Computed values

According to r2SCAN, As on the Si site at the Si-terminated NiSi2(111)/Si-terminated 3C-SiC(111) coincidence interface (substituting for Si 2.5 Å from the interface plane, one solute atom per 1.13 nm², matched at 9:13 surface cells, rotated by 13.9°, SiC strained by 2.9% and 2.9%) (remark: not checked against measurements; an idealized interface, with no sites tried inside the SiC) has a segregation energy relative to a substitutional site in bulk NiSi2 (negative = favorable segregation) of 0.16 eV.